Ru(0001) (clean surface), ordered monolayer of the carboxylic acid C7H6O2 (R-COOH → RCOO* + ½ H2, R = phenyl), coverage 3.97 molecules nm⁻², 2 per surface cell by optB88-vdW on rev-vdW-DF2 geometries (remark: not checked against measurements) => monolayer formation energy per molecule from the uncoated substrate and the vapor (negative values favorable) -1.92 eV
bare monoclinic HfO2(-111), ordered monolayer of the carboxylic acid C3H6O2 (R-COOH → RCOO* + H*, R = ethyl, H* on a surface anion), 4.58 molecules per nm², 2 per cell by r²SCAN+rVV10 on rev-vdW-DF2 geometries (remark: not checked against measurements) => monolayer formation energy per molecule from the uncoated substrate and the vapor (negative values favorable) -2.36 eV
bare (0001) surface of α-Al₂O₃, ordered monolayer of the thiol C11H22S (R-SH → RS* + H*, R = undec-10-enyl, H* on a surface anion), coverage 2.56 molecules nm⁻², 1 per surface cell by rev-vdW-DF2 (remark: not checked against measurements) => monolayer formation energy per molecule from the uncoated substrate and the vapor (negative values favorable) -2.30 eV, monolayer formation energy per unit area from the uncoated surface and the gas (negative if favourable) -5.9 eV/nm²
bare (100)-oriented TiN surface, ordered monolayer of the phosphonic acid C12H27O3P (R-PO(OH)2 → RPO3H* + ½ H2, R = dodecyl), coverage 3.2 molecules nm⁻², 2 per surface cell by BEEF-vdW on rev-vdW-DF2 geometries (remark: not checked against measurements) => monolayer formation energy per molecule from the uncoated substrate and the vapor (negative values favorable) -3.37 eV, surface work function prior to functionalisation 3.14 eV
bare (101̄0)-oriented GaN surface, ordered monolayer of the thiol C8H18S (R-SH → RS* + H*, R = octyl, H* on a surface anion), coverage 4.06 molecules nm⁻², 2 per surface cell by r²SCAN+rVV10 on rev-vdW-DF2 geometries (remark: not checked against measurements) => monolayer formation energy per molecule from the uncoated substrate and the vapor (negative values favorable) -3.51 eV
W(110) (clean surface), ordered monolayer of the alcohol C4H10O (R-OH → RO* + ½ H2, R = butyl), coverage 4.72 molecules nm⁻², 1 per surface cell by BEEF-vdW on rev-vdW-DF2 geometries (remark: not checked against measurements) => monolayer formation energy per molecule from the uncoated substrate and the vapor (negative values favorable) -1.35 eV, surface work function prior to functionalisation 5.07 eV
bare Co(0001), ordered monolayer of the alkyne C10H18 (R-C≡CH → RCC* + ½ H2, R = octyl), 3.81 molecules per nm², 1 per cell by optB88-vdW on rev-vdW-DF2 geometries (remark: not checked against measurements) => monolayer formation energy per molecule from the uncoated substrate and the vapor (negative values favorable) -2.71 eV
Cu(100) (clean surface), ordered monolayer of the phosphonic acid C6H7O3P (R-PO(OH)2 → RPO3* + H2, R = phenyl), coverage 5.26 molecules nm⁻², 2 per surface cell by optB88-vdW on rev-vdW-DF2 geometries (remark: not checked against measurements) => monolayer formation energy per molecule from the uncoated substrate and the vapor (negative values favorable) -0.90 eV
Si(111), with one H on each top Si atom, ordered monolayer of the alkene C4H8 (Si-H* + R-CH=CH2 → Si-CH2CH2R*, R = ethyl), 5.21 molecules per nm², 2 per cell by optB88-vdW on rev-vdW-DF2 geometries (remark: not checked against measurements) => monolayer formation energy per molecule from the uncoated substrate and the vapor (negative values favorable) -1.35 eV
Ag(111) (clean surface), ordered monolayer of the phosphonic acid C18H39O3P (R-PO(OH)2 → RPO3H* + ½ H2, R = octadecyl), coverage 4.63 molecules nm⁻², 1 per surface cell by rev-vdW-DF2 (remark: not checked against measurements) => monolayer formation energy per molecule from the uncoated substrate and the vapor (negative values favorable) -2.48 eV, monolayer formation energy per unit area from the uncoated surface and the gas (negative if favourable) -11.5 eV/nm², surface work function prior to functionalisation 4.77 eV
pristine anatase TiO₂(101), ordered monolayer of the sulfonic acid C6H6O3S (R-SO3H → RSO3* + H*, R = phenyl, H* on a surface anion), coverage 5.17 molecules nm⁻², 2 per surface cell by rev-vdW-DF2 (remark: not checked against measurements) => monolayer formation energy per molecule from the uncoated substrate and the vapor (negative values favorable) -1.41 eV, monolayer formation energy per unit area from the uncoated surface and the gas (negative if favourable) -7.3 eV/nm²
bare rutile SnO2(110), ordered monolayer of the thiol C8H18S (R-SH → RS* + H*, R = octyl, H* on a surface anion), coverage 2.33 molecules nm⁻², 1 per surface cell by r²SCAN+rVV10 on rev-vdW-DF2 geometries (remark: not checked against measurements; sensitive to the slab's thickness) => monolayer formation energy per molecule from the uncoated substrate and the vapor (negative values favorable) -2.81 eV
Ta(110) (clean surface), ordered monolayer of the phosphonic acid C8H19O3P (R-PO(OH)2 → RPO3H* + ½ H2, R = octyl), coverage 5.21 molecules nm⁻², 2 per surface cell by optB88-vdW on rev-vdW-DF2 geometries (remark: not checked against measurements) => monolayer formation energy per molecule from the uncoated substrate and the vapor (negative values favorable) -3.86 eV
Ge(100)-(2×1), with one H on each dimer atom, ordered monolayer of the alkene C13H26 (Ge-H* + R-CH=CH2 → Ge-CH2CH2R*, R = undecyl), 3.13 molecules per nm², 1 per cell by r²SCAN+rVV10 on rev-vdW-DF2 geometries (remark: not checked against measurements) => monolayer formation energy per molecule from the uncoated substrate and the vapor (negative values favorable) -2.35 eV
Pt(111) (clean surface), ordered monolayer of the thiol C4H10S (R-SH → RS* + ½ H2, R = butyl), coverage 4.28 molecules nm⁻², 2 per surface cell by optB88-vdW on rev-vdW-DF2 geometries (remark: not checked against measurements) => monolayer formation energy per molecule from the uncoated substrate and the vapor (negative values favorable) -1.82 eV
bare Cu2O(111), ordered monolayer of the sulfonic acid C12H26O3S (R-SO3H → RSO3* + H*, R = dodecyl, H* on a surface anion), 3.23 molecules per nm², 1 per cell by BEEF-vdW on rev-vdW-DF2 geometries (remark: not checked against measurements; a non-stoichiometric surface may be more stable; includes a rearrangement of the surface) => monolayer formation energy per molecule from the uncoated substrate and the vapor (negative values favorable) -2.76 eV